monoclinic Hf0.5Zr0.5O2, space group P21/c, with Sc on 12.5% and Ta on 12.5% of cation sites, stress-free, one quasi-random Hf12Zr12Sc4Ta4O64 cell by LDA (remark: not checked against measurements) -> smallest pseudocubic lattice constant 5.037 Å, second-longest pseudocubic lattice parameter 5.136 Å, long-axis lattice parameter of the pseudocubic cell 5.199 Å
antipolar orthorhombic (Pbca) ZrO2 with Ce on 12.5% of the cation sites, with the dopants clustered on neighbouring sites, stress-free, Zr28Ce4O64 cell by r2SCAN -> smallest pseudocubic lattice constant 5.102 Å, second-longest pseudocubic lattice parameter 5.151 Å, long-axis lattice parameter of the pseudocubic cell 5.303 Å
antipolar orthorhombic (Pbca) Hf0.5Zr0.5O2 with Nb on 12.5% of the cation sites and N on 6.25% of the anion sites, stress-free, one quasi-random Hf14Zr14Nb4O60N4 cell by LDA (remark: not checked against measurements) -> smallest pseudocubic lattice constant 4.949 Å, second-longest pseudocubic lattice parameter 5.009 Å, long-axis lattice parameter of the pseudocubic cell 5.180 Å
monoclinic ZrO2, space group P21/c, with In on 12.5% and Nb on 12.5% of cation sites, stress-free, one quasi-random Zr24In4Nb4O64 cell by r2SCAN (remark: not checked against measurements) -> smallest pseudocubic lattice constant 5.141 Å, second-longest pseudocubic lattice parameter 5.201 Å, long-axis lattice parameter of the pseudocubic cell 5.336 Å
polar orthorhombic (Pca21) HfO2 with Ca on 3.12% of the cation sites and compensating vacancies on 1.56% of the O sites, clamped to the polar phase's (001) plane at +2% biaxial strain, in its own lowest orientation, one quasi-random Hf31CaO63 cell by PBEsol (remark: not checked against measurements) -> smallest pseudocubic lattice constant 4.965 Å, second-longest pseudocubic lattice parameter 5.122 Å, long-axis lattice parameter of the pseudocubic cell 5.337 Å
ZrO2 with the monoclinic P21/c structure, Sr acceptors on 3.12% of the cation sublattice, O-site vacancies (1.56%) providing charge compensation, clamped to the polar phase's (001) plane at -3% biaxial strain, in its own lowest orientation, one quasi-random Zr31SrO63 cell by PBEsol (remark: not checked against measurements) -> smallest pseudocubic lattice constant 4.904 Å, second-longest pseudocubic lattice parameter 5.109 Å, long-axis lattice parameter of the pseudocubic cell 5.426 Å
polar orthorhombic (Pca21) ZrO2 with Al on 6.25% of the cation sites and compensating vacancies on 1.56% of the O sites, clamped to the polar phase's (001) plane at -3% biaxial strain, in its own lowest orientation, one quasi-random Zr30Al2O63 cell by r²SCAN+rVV10 (remark: not checked against measurements) -> smallest pseudocubic lattice constant 4.892 Å, second-longest pseudocubic lattice parameter 5.099 Å, long-axis lattice parameter of the pseudocubic cell 5.313 Å
Hf0.5Zr0.5O2 with the monoclinic P21/c structure, La acceptors on 6.25% of the cation sublattice, O-site vacancies (1.56%) providing charge compensation, clamped to the polar phase's (001) plane at +2% biaxial strain, in its own lowest orientation, one quasi-random Hf15Zr15La2O63 cell by PBEsol (remark: not checked against measurements) -> smallest pseudocubic lattice constant 5.161 Å, second-longest pseudocubic lattice parameter 5.161 Å, long-axis lattice parameter of the pseudocubic cell 5.377 Å
Si-doped tetragonal HfO2 (P42/nmc) with 12.5% of the cation sites substituted, stress-free, one quasi-random Hf28Si4O64 cell by PBEsol (remark: not checked against measurements; the tetragonal cell is distorted, and is tetragonal only on average) -> smallest pseudocubic lattice constant 5.001 Å, second-longest pseudocubic lattice parameter 5.029 Å, long-axis lattice parameter of the pseudocubic cell 5.217 Å
antipolar o-ZrO2 (Pbca) with Ge substituted at 6.25% of the cation sites, clamped to the polar phase's (001) plane at +3% biaxial strain, in its own lowest orientation, one quasi-random Zr30Ge2O64 cell by LDA (remark: not checked against measurements) -> smallest pseudocubic lattice constant 4.840 Å, second-longest pseudocubic lattice parameter 5.148 Å, long-axis lattice parameter of the pseudocubic cell 5.385 Å
charge-compensated Lu-doped tetragonal Hf0.5Zr0.5O2 (P42/nmc) with Lu on 6.25% of cation sites and vacancies on 1.56% of O sites, clamped to the polar phase's (111) plane at 0% biaxial strain, in its own lowest orientation, one quasi-random Hf15Zr15Lu2O63 cell by r²SCAN+rVV10 (remark: not checked against measurements) -> smallest pseudocubic lattice constant 5.071 Å, second-longest pseudocubic lattice parameter 5.082 Å, long-axis lattice parameter of the pseudocubic cell 5.179 Å
tetragonal (P42/nmc) Hf0.5Zr0.5O2 with uncompensated vacancies on 1.56% of the O sites, stress-free, one quasi-random Hf16Zr16O63 cell by r²SCAN+rVV10 (remark: not checked against measurements) -> smallest pseudocubic lattice constant 5.062 Å, second-longest pseudocubic lattice parameter 5.062 Å, long-axis lattice parameter of the pseudocubic cell 5.183 Å
HfO2 with the monoclinic P21/c structure, Er acceptors on 18.8% of the cation sublattice, O-site vacancies (4.69%) providing charge compensation, stress-free, one quasi-random Hf26Er6O61 cell by PBEsol (remark: not checked against measurements) -> smallest pseudocubic lattice constant 5.168 Å, second-longest pseudocubic lattice parameter 5.194 Å, long-axis lattice parameter of the pseudocubic cell 5.310 Å
antipolar o-ZrO2 (Pbca) with Ti substituted at 6.25% of the cation sites, clamped to the polar phase's (001) plane at -1% biaxial strain, in its own lowest orientation, one quasi-random Zr30Ti2O64 cell by PBEsol (remark: not checked against measurements) -> smallest pseudocubic lattice constant 4.980 Å, second-longest pseudocubic lattice parameter 5.076 Å, long-axis lattice parameter of the pseudocubic cell 5.196 Å
HfO2 with the monoclinic P21/c structure, Fe acceptors on 12.5% of the cation sublattice, O-site vacancies (3.12%) providing charge compensation, stress-free, one quasi-random Hf28Fe4O62 cell by HSE06 (remark: not checked against measurements) -> smallest pseudocubic lattice constant 5.116 Å, second-longest pseudocubic lattice parameter 5.143 Å, long-axis lattice parameter of the pseudocubic cell 5.297 Å
Ga,Sc-codoped t-Hf0.5Zr0.5O2 (P42/nmc) with 3.12% Ga and 3.12% Sc on the cation sublattice and 1.56% of O sites vacant for charge compensation, stress-free, one quasi-random Hf15Zr15GaScO63 cell by r²SCAN+rVV10 (remark: not checked against measurements) -> smallest pseudocubic lattice constant 5.061 Å, second-longest pseudocubic lattice parameter 5.071 Å, long-axis lattice parameter of the pseudocubic cell 5.173 Å
polar orthorhombic (Pca21) HfO2 with Mg on 3.12% of the cation sites and compensating vacancies on 1.56% of the O sites, clamped to the polar phase's (001) plane at -1% biaxial strain, in its own lowest orientation, one quasi-random Hf31MgO63 cell by r²SCAN+rVV10 (remark: not checked against measurements) -> smallest pseudocubic lattice constant 4.965 Å, second-longest pseudocubic lattice parameter 5.087 Å, long-axis lattice parameter of the pseudocubic cell 5.171 Å
monoclinic Hf0.5Zr0.5O2, space group P21/c, with Sc on 12.5% and Nb on 12.5% of cation sites, stress-free, one quasi-random Hf12Zr12Sc4Nb4O64 cell by LDA (remark: not checked against measurements) -> smallest pseudocubic lattice constant 5.037 Å, second-longest pseudocubic lattice parameter 5.137 Å, long-axis lattice parameter of the pseudocubic cell 5.199 Å
antipolar orthorhombic (Pbca) Hf0.5Zr0.5O2 with Be on 3.12% of the cation sites and compensating vacancies on 1.56% of the O sites, stress-free, one quasi-random Zr16Hf15BeO63 cell by r²SCAN+rVV10 (remark: not checked against measurements) -> smallest pseudocubic lattice constant 5.000 Å, second-longest pseudocubic lattice parameter 5.077 Å, long-axis lattice parameter of the pseudocubic cell 5.247 Å
antipolar orthorhombic (Pbca) Hf0.5Zr0.5O2 with Zn on 3.12% of the cation sites and compensating vacancies on 1.56% of the O sites, stress-free, one quasi-random Zr16Hf15ZnO63 cell by LDA (remark: not checked against measurements) -> smallest pseudocubic lattice constant 4.965 Å, second-longest pseudocubic lattice parameter 5.028 Å, long-axis lattice parameter of the pseudocubic cell 5.186 Å
charge-compensated La-doped tetragonal ZrO2 (P42/nmc) with La on 18.8% of cation sites and vacancies on 4.69% of O sites, stress-free, one quasi-random Zr26La6O61 cell by HSE06 (remark: not checked against measurements; the tetragonal cell is distorted, and is tetragonal only on average; nearer to cubic than to tetragonal) -> smallest pseudocubic lattice constant 5.197 Å, second-longest pseudocubic lattice parameter 5.207 Å, long-axis lattice parameter of the pseudocubic cell 5.230 Å
charge-compensated Gd-doped tetragonal HfO2 (P42/nmc) with Gd on 6.25% of cation sites and vacancies on 1.56% of O sites, clamped to the polar phase's (111) plane at +1% biaxial strain, in its own lowest orientation, one quasi-random Hf30Gd2O63 cell by PBEsol (remark: not checked against measurements; the tetragonal cell is distorted, and is tetragonal only on average) -> smallest pseudocubic lattice constant 5.076 Å, second-longest pseudocubic lattice parameter 5.093 Å, long-axis lattice parameter of the pseudocubic cell 5.179 Å
antipolar o-Hf0.5Zr0.5O2 (Pbca) with C substituted at 3.12% of the cation sites, stress-free, one quasi-random Zr16Hf15CO64 cell by r2SCAN (remark: not checked against measurements) -> smallest pseudocubic lattice constant 5.036 Å, second-longest pseudocubic lattice parameter 5.086 Å, long-axis lattice parameter of the pseudocubic cell 5.248 Å
monoclinic ZrO2, space group P21/c, with Y on 6.25% and Ta on 6.25% of cation sites, stress-free, one quasi-random Zr28Y2Ta2O64 cell by r²SCAN+rVV10 (remark: not checked against measurements) -> smallest pseudocubic lattice constant 5.133 Å, second-longest pseudocubic lattice parameter 5.239 Å, long-axis lattice parameter of the pseudocubic cell 5.289 Å
Pbca-Hf0.5Zr0.5O2 (antipolar orthorhombic polymorph), clamped to the polar phase's (111) plane at -1% biaxial strain, in its own lowest orientation, one quasi-random Hf16Zr16O64 cell by LDA (remark: not checked against measurements) -> smallest pseudocubic lattice constant 4.959 Å, second-longest pseudocubic lattice parameter 4.998 Å, long-axis lattice parameter of the pseudocubic cell 5.174 Å
Al-substituted Pbca Hf0.5Zr0.5O2 (6.25% of cation sites) carrying both compensating (1.56%) and uncompensated (1.56%) vacancies on the O sublattice, stress-free, one quasi-random Hf15Zr15Al2O62 cell by PBEsol (remark: not checked against measurements) -> smallest pseudocubic lattice constant 4.989 Å, second-longest pseudocubic lattice parameter 5.040 Å, long-axis lattice parameter of the pseudocubic cell 5.203 Å
monoclinic (P21/c) ZrO2 with Ta on 12.5% of the cation sites and N on 6.25% of the anion sites, stress-free, one quasi-random Zr28Ta4O60N4 cell by PBEsol (remark: not checked against measurements) -> smallest pseudocubic lattice constant 5.110 Å, second-longest pseudocubic lattice parameter 5.180 Å, long-axis lattice parameter of the pseudocubic cell 5.292 Å
polar orthorhombic (Pca21) Hf0.5Zr0.5O2 with Gd on 6.25% of the cation sites and compensating vacancies on 1.56% of the O sites, clamped to the polar phase's (111) plane at +1% biaxial strain, in its own lowest orientation, one quasi-random Hf15Zr15Gd2O63 cell by r2SCAN (remark: not checked against measurements) -> smallest pseudocubic lattice constant 5.094 Å, second-longest pseudocubic lattice parameter 5.129 Å, long-axis lattice parameter of the pseudocubic cell 5.302 Å
Si-doped tetragonal ZrO2 (P42/nmc) with 6.25% of the cation sites substituted, clamped to the polar phase's (111) plane at -3% biaxial strain, in its own lowest orientation, one quasi-random Zr30Si2O64 cell by r2SCAN (remark: not checked against measurements; the tetragonal cell is distorted, and is tetragonal only on average) -> smallest pseudocubic lattice constant 5.060 Å, second-longest pseudocubic lattice parameter 5.065 Å, long-axis lattice parameter of the pseudocubic cell 5.276 Å
P21/c Hf0.5Zr0.5O2 co-doped with 12.5% Y and 6.25% Ge on the cation sublattice, charge-compensated by vacancies on 3.12% of O sites, stress-free, one quasi-random Hf13Zr13Y4Ge2O62 cell by LDA (remark: not checked against measurements) -> smallest pseudocubic lattice constant 5.116 Å, second-longest pseudocubic lattice parameter 5.157 Å, long-axis lattice parameter of the pseudocubic cell 5.222 Å
tetragonal (P42/nmc) Hf0.5Zr0.5O2 with Ce on 6.25% of the cation sites, clamped to the polar phase's (111) plane at +3% biaxial strain, in its own lowest orientation, one quasi-random Hf15Zr15Ce2O64 cell by PBEsol (remark: not checked against measurements; the tetragonal cell is distorted, and is tetragonal only on average) -> smallest pseudocubic lattice constant 5.116 Å, second-longest pseudocubic lattice parameter 5.149 Å, long-axis lattice parameter of the pseudocubic cell 5.253 Å
tetragonal P42/nmc Hf0.5Zr0.5O2 with Ga and Ta substituting 3.12% and 3.12% of the cations, respectively, stress-free, one quasi-random Hf15Zr15GaTaO64 cell by PBEsol (remark: not checked against measurements) -> smallest pseudocubic lattice constant 5.053 Å, second-longest pseudocubic lattice parameter 5.053 Å, long-axis lattice parameter of the pseudocubic cell 5.182 Å